Simulation summary

Task: estimate the HSE06 result for a Si vacancy with 3 N in place of 3 C beside it near the interface of SiO2 on the polar faces of 4H-SiC (3.2 Å inside 4H-SiC from interface 1, SiO2/4H-SiC on the (0001) Si face) (remark: one site in one model; shallow levels aren't counted).
Answer: equilibrium charge state for EF = E_VBM of 4H-SiC 0.00 e and stable charge state for EF at the 4H-SiC conduction band minimum -1 e